DFT results

r2SCAN run on hexagonal Re6C3N in P-6m2 finished: formation energy from the elements = -0.02 eV/atom
HSE06+D3 run on triclinic AgC12As4N12F31 in P1 finished: formation energy from the elements = -1.24 eV/atom
r2SCAN+rVV10 run on Ba3Zr2S7 in C2 finished: formation energy from the elements = -2.18 eV/atom
r2SCAN run on triclinic Na2P3H in P-1 finished: formation energy from the elements = -0.32 eV/atom
r2SCAN+rVV10 run on hexagonal InAl2Sb3 in P63mc finished: formation energy from the elements = -0.21 eV/atom
PBEsol run on trigonal Ti10Cd2PbB16 in P3m1 finished: formation energy from the elements = -0.92 eV/atom
r2SCAN+U run on Ba4Sr2Mg2MnTiMo2O18 in Immm finished: formation energy from the elements = -2.88 eV/atom
r2SCAN run on tetragonal CoPt2Zn in I4/mmm finished: formation energy from the elements = -0.36 eV/atom
PBEsol run on cubic Pt4Si7 in Fd-3m finished: formation energy from the elements = -0.52 eV/atom
r2SCAN run on orthorhombic Rb4Nb9O16 in Fmm2 finished: formation energy from the elements = -2.48 eV/atom
PBEsol run on langasite-type Sr3Ga2Ge4O14 finished: formation energy from the elements = -2.21 eV/atom
r2SCAN+rVV10 run on rhombohedral KGdO2 in R-3m finished: formation energy from the elements = -2.97 eV/atom